Simulation summary

compound, symmetry, theory, remark, result
VO2, P21/c, r²SCAN+U, -, maximum local moment m_max 0.80 Bohr magnetons; magnetization 0.35 T; energetic preference for ferromagnetism over the lowest-lying alternative ordering 14 meV per magnetic atom
AgAu2O4, Cmmm, r2SCAN meta-GGA, -, maximum local moment m_max 0.36 Bohr magnetons; magnetization 0.00 T; energetic preference for ferromagnetism over the lowest-lying alternative ordering -16 meV per magnetic atom
FeVF5, P4_2/mnm, r²SCAN+U, -, maximum local moment m_max 3.44 Bohr magnetons; magnetization 0.00 T; energetic preference for ferromagnetism over the lowest-lying alternative ordering -13 meV per magnetic atom
LiMnOs3, P2_12_12_1, r2SCAN meta-GGA, -, maximum local moment m_max 3.60 Bohr magnetons; magnetization 0.00 T; magnitude of the spin polarisation of the Fermi-level density of states 0.00 %; energetic preference for ferromagnetism over the lowest-lying alternative ordering -52 meV per magnetic atom
VPdGe, I-4m2, r2SCAN meta-GGA, -, maximum local moment m_max 1.85 Bohr magnetons; magnetization 0.00 T; magnitude of the spin polarisation of the Fermi-level density of states 0.00 %; energetic preference for ferromagnetism over the lowest-lying alternative ordering -116 meV per magnetic atom
Ti2MnFeRuCu, P4/nmm, r2SCAN meta-GGA, the magnetic order is undecided, maximum local moment m_max 3.71 Bohr magnetons; magnetization 0.00 T; magnitude of the spin polarisation of the Fermi-level density of states 0.00 %; energetic preference for ferromagnetism over the lowest-lying alternative ordering -140 meV per magnetic atom
K2LiMnH6, Fm-3m, r2SCAN meta-GGA, -, maximum local moment m_max 3.10 Bohr magnetons; magnetization 0.38 T; magnitude of the spin polarisation of the Fermi-level density of states 100 %; energetic preference for ferromagnetism over the lowest-lying alternative ordering 60 meV per magnetic atom
Fe2In2Th4GePO10, P4mm, r²SCANh, the magnetic order is undecided, maximum local moment m_max 3.01 Bohr magnetons; magnetization 0.00 T; energetic preference for ferromagnetism over the lowest-lying alternative ordering -186 meV per magnetic atom